First-principles data

aqueous cleavage of the Si-Si bond of Si(OSiH3)3-SiH3 (a cluster model of silicon under its native oxide) by water, in neat water with 3 additional explicit waters, associative route by ωB97M-V/SMD//B3LYP-D4 (remark: this method missed its lab check) => free energy of the pre-reaction complex with respect to the isolated reactants at 25 °C 30.6 kJ mol⁻¹, G_rel of the 1st TS (Si–O formation with 2-fold H transfer, 25 °C, separated reactants as reference) 95.2 kJ mol⁻¹, ΔG of the first intermediate (adduct) vs. separated reactants at 25 °C 83.5 kJ mol⁻¹, relative free energy of the second transition structure (H transfer) at 25 °C, with the sum of the isolated reactants set to zero 86.2 kJ mol⁻¹, G(INT2, adduct) − G(separated reactants) at 25 °C 75.4 kJ mol⁻¹, Gibbs energy of the third transition state relative to the separated reactants (Si-Si breaks and H transfer, 25 °C) 114.3 kJ/mol
amorphous InGaZnO₄ with a low mass density of 5.53 g cm⁻³, O atom (bonded to 1 In and 3 Zn; 2.46 Å from the defect) at an O vacancy holding one H (charge +1; as H on metal; the missing O was bonded to 1 Ga and 2 Zn; nearest metals Ga at 1.7 Å, Zn at 1.8 Å, Zn at 2.4 Å, Zn at 3.3 Å and Zn at 3.4 Å) by r2SCAN meta-GGA (remark: not checked against measurements; a learned potential made the glass; without the cell's charged background, about 0.2 eV higher per unit of positive charge; with the core hole its sign may differ) => initial-state O 1s core-level shift (CLS) from the mean O binding energy in the defect-free film -0.06 eV, O 1s binding energy shift in the initial-state approximation, relative to the same atom without the defect 0.34 eV
C at an interstitial site in the Σ9(114)[1-10] symmetric tilt grain boundary of bcc W, one C atom per 0.21 nm² of GB area, tension normal to the GB at 0 K, lateral lattice parameters fixed, 34-site bicrystal, minimum width 4.5 Å, GB spacing 13 Å, strain relative to the length of the clean bicrystal by r2SCAN meta-GGA => distance between the C-W neighbours that the load stretches most (at the highest stress) 2.68 Å, radius of the largest void, to the nearest nucleus (at the highest stress) 2.2 Å, largest lateral slip between neighbouring atoms (at the highest stress) 0.1 Å
gaseous SnH2F2⁻, doublet, anion of: difluorodihydridotin by ωB97X-D3(BJ) => zero-point energy EZP 0.419 eV, min. harmonic vib. freq. 123 cm-1, highest harmonic frequency 1808 cm-1